DFT (r2SCAN) predicts that P at the Σ5 (001) twist grain boundary in bcc Mo (substituting on the most open Mo site, one solute atom per 0.99 nm²) (remark: this method missed its lab check) has a segregation energy from a substitutional site in bulk Mo (negative if bound) of -0.65 eV.